Calculated properties

rev-vdW-DF2 run on CH₃ coadsorbed with acac on Ru(0001) (acac preadsorbed at 2.5 nm⁻²), 1.59 nm² cell, acac: acetylacetonate (remark: this method missed its lab check on clean surfaces; the clean surface's cell may differ in width) finished: change in adsorption energy from the clean surface (positive if weaker) = 0.03 eV
optB88-vdW//rev-vdW-DF2 run on SiH₃N(CH₃)₂ adsorbed on Si-terminated NbSi₂(101̄2) precovered with 16.3 F per nm², supercell area of 1.53 nm² (remark: the same calculation in rev-vdW-DF2 missed its lab check on clean surfaces; the surface itself rearranges; it may split as it lands; an adsorbed state may be short-lived; the layer has a lower arrangement that the search missed; may include a further rebuilding of the surface; it binds differently on the clean surface) finished: change in adsorption energy from the clean surface (positive if weaker) = 0.83 eV
r2SCAN+rVV10//rev-vdW-DF2 run on H2 adsorbed on Ir(111) precovered with 2.5 Me-amd per nm², 1.61 nm² cell, Me-amd: N,N'-dimethylacetamidinate (remark: the same calculation in rev-vdW-DF2 missed its lab check on clean surfaces; the clean surface's cell may differ in width) finished: change in adsorption energy from the clean surface (positive if weaker) = -0.04 eV
RPBE//rev-vdW-DF2 run on Si₃H₈ on NiSi(111) (Ni/Si termination) precovered by N,N′-dimethylacetamidinate at 1.9 per nm², 1.54 nm² cell, Me-amd: N,N'-dimethylacetamidinate (remark: the same calculation in rev-vdW-DF2 missed its lab check on clean surfaces; the layer rearranges into a higher form than its reference, and a lower one may exist; an adsorbed state may be short-lived; it may split as it lands; the search may have missed a lower arrangement of the layer; the clean surface's cell may differ in width) finished: change in adsorption energy from the clean surface (positive if weaker) = 0.02 eV
rev-vdW-DF2 run on Cu(acac)2 adsorbed on Al-terminated θ-CuAl2(001) precovered with 2.7 CH3CH(CH2)CH3 per nm², 1.83 nm² cell, acac: acetylacetonate (remark: this method missed its lab check on clean surfaces; the surface itself rearranges; the layer rearranges into a higher form than its reference, and a lower one may exist; it may split as it lands; the search may have missed a lower arrangement of the layer; the clean surface was searched harder than the layer) finished: change in adsorption energy from the clean surface (positive if weaker) = 0.22 eV
rev-vdW-DF2 run on Mo(cyclo[C(CH2)CHCHCHCHCH])(PhMe) adsorbed on Mo(110) precovered with 9.1 O per nm², 1.75 nm² cell (remark: this method missed its lab check on clean surfaces; an adsorbate's ring lies on the surface, and has nearly left its metal; it binds differently on the clean surface) finished: change in adsorption energy from the clean surface (positive if weaker) = 2.31 eV
rev-vdW-DF2 run on SiH₃Cl on Si-terminated C54 TiSi₂(111) with preadsorbed N(CH₃)₂ (3.7 nm⁻²), supercell area of 1.36 nm² (remark: this method missed its lab check on clean surfaces; an adsorbed state may be short-lived; it may split as it lands; a pose with a barely broken bond is lower) finished: change in adsorption energy from the clean surface (positive if weaker) = -0.02 eV
RPBE//rev-vdW-DF2 run on atomic H on mixed-terminated (Al/Ni) NiAl(110) pre-dosed with 8.5 H per nm², supercell area of 1.64 nm² (remark: the same calculation in rev-vdW-DF2 missed its lab check on clean surfaces; the clean surface's cell may differ in width) finished: change in adsorption energy from the clean surface (positive if weaker) = 0.33 eV
rev-vdW-DF2 run on H₂ on Al/Ir-terminated IrAl(110) with 8.8 preadsorbed Cl atoms/nm², supercell area of 1.02 nm² (remark: this method missed its lab check on clean surfaces; it may split as it lands) finished: change in adsorption energy from the clean surface (positive if weaker) = -0.01 eV
optB88-vdW//rev-vdW-DF2 run on AlCl₃ on Al-terminated RuAl(100) with 11.2 preadsorbed CO per nm², supercell area of 1.07 nm² (remark: the same calculation in rev-vdW-DF2 missed its lab check on clean surfaces; it may split as it lands; it binds differently on the clean surface) finished: change in adsorption energy from the clean surface (positive if weaker) = 2.13 eV
rev-vdW-DF2 run on SiH2I2 adsorbed on Si-terminated CoSi2(111) precovered with 5.4 Co per nm², 1.12 nm² cell (remark: this method missed its lab check on clean surfaces; an adsorbed state may be short-lived; it may split as it lands; it binds differently on the clean surface) finished: change in adsorption energy from the clean surface (positive if weaker) = -2.32 eV
r2SCAN+rVV10//rev-vdW-DF2 run on Si3H8 adsorbed on Co/Si-terminated CoSi(100) precovered with 3.4 CO per nm², 1.17 nm² cell (remark: the same calculation in rev-vdW-DF2 missed its lab check on clean surfaces; it may split as it lands; an adsorbate has partly split; an adsorbed state may be short-lived; the slab's lower magnetic state isn't used) finished: change in adsorption energy from the clean surface (positive if weaker) = 1.18 eV
rev-vdW-DF2 run on Rh(C2H4)2(acac) adsorbed on Rh(111) precovered with 1.3 acac per nm², 1.57 nm² cell, acac: acetylacetonate (remark: this method missed its lab check on clean surfaces; it may split as it lands) finished: change in adsorption energy from the clean surface (positive if weaker) = 0.16 eV
rev-vdW-DF2 run on SiH₃SiHSiH₃ adsorbed on Si-terminated TaSi₂(101̄2) precovered with 6.5 I per nm², supercell area of 1.53 nm² (remark: this method missed its lab check on clean surfaces; the surface itself rearranges; the layer rearranges into a higher form than its reference, and a lower one may exist; an adsorbate has partly split; an adsorbed state may be short-lived; the search may have missed a lower arrangement of the layer) finished: change in adsorption energy from the clean surface (positive if weaker) = 1.92 eV
rev-vdW-DF2 run on SiH₃N(CH₃)₂ adsorbed on Si-terminated NiSi₂(111) precovered with 15.6 Ni per nm², supercell area of 1.15 nm² (remark: this method missed its lab check on clean surfaces; it binds differently on the clean surface) finished: change in adsorption energy from the clean surface (positive if weaker) = -1.44 eV
r2SCAN+rVV10//rev-vdW-DF2 run on SiH3CH3 adsorbed on Si-terminated PtSi(011) (axes b < a < c) precovered with 5.1 F per nm², 1.58 nm² cell (remark: the same calculation in rev-vdW-DF2 missed its lab check on clean surfaces; it may split as it lands; it binds differently on the clean surface) finished: change in adsorption energy from the clean surface (positive if weaker) = -0.15 eV